Computed values

Task: estimate the r2SCAN result for Y4GaGe2 (I-42d).
Answer: Fermi velocity 2.14 10⁵ m/s

Task: estimate the r2SCAN result for monoclinic PaPt2Th (P21/c, monoclinic).
Answer: Fermi velocity 2.20 10⁵ m/s

Task: estimate the r2SCAN result for ScIrAs (Pnma).
Answer: Fermi velocity 3.03 10⁵ m/s